DFT results

aminated (001) surface of monoclinic HfO2 with bridging NH2 and OH densities of 3.8 and 3.8 nm⁻², respectively, tricarbonyl(trimethylenemethane)ruthenium adsorbed, 1.06 nm² supercell
functional: r2SCAN+rVV10
remark: a lower, reacted state exists; the slab has a lower form
adsorption-induced change in cell dipole moment, positive with the positive end outward: 0.31 e Å
ZPE correction to E_ads: 0.01 eV
harmonic entropy change of adsorption, ΔS_ads(250 °C, 1 bar): -179 J/(mol K)